Computed values

r²SCAN+rVV10 predicts that Fm-3m Pt(100) on P4/nmm LiOH(001) has a minimum interfacial distance of 2.11 angstrom and an interfacial dipole of 2.68 eV.